DFT (r2SCAN) gives an In atom (bonded to 5 O at 2.03 to 2.40 Å) in a-InGaZnO₄ at a low density of 4.75 g/cm³ (defect-free, quenched sample 1) (remark: such values missed their lab check, which had only other elements; a learned potential made the glass) a QCC C_Q for In-115 of 318 MHz and an electric field gradient asymmetry parameter of 0.36. hybrid DFT (HSE06) predicts that a vanadium-on-Si substitution in alpha-quartz SiO₂ (in its lowest form at each charge) (remark: the supercell may bias an open shell's anisotropy; not checked against measurements) has a ΔEf (q = -1, EF = E_VBM) at a hydrostatic volume change ΔV/V0 = -1.5% of 50 meV, a ΔEf (q = -1, EF = E_VBM) at a hydrostatic volume change ΔV/V0 = +1.5% of -51 meV, an E_form(ε_biax = -2%) − E_form(ε_biax = 0), (001) plane, q = -1, EF = EV of 133 meV, an E_form(ε_biax = +2%) − E_form(ε_biax = 0), (001) plane, q = -1, EF = EV of -151 meV, a strain-induced shift in formation energy for the lowest-energy defect orientation, uniaxial stress along [100], -1% strain, q = -1, EF = E_VBM of 2 meV and a strain-induced shift in formation energy for the lowest-energy defect orientation, uniaxial stress along [100], +1% strain, q = -1, EF = E_VBM of -63 meV.